Y2Pt4InGa (P-3m1)
functional: PBEsol
electronic density of states near the Fermi level (within about 0.2 eV): 0.508 states/eV per atom

Y3Pd2Al (P4/mmm, #123)
functional: MS-B86bl
electronic density of states near the Fermi level (within about 0.2 eV): 0.600 states/eV per atom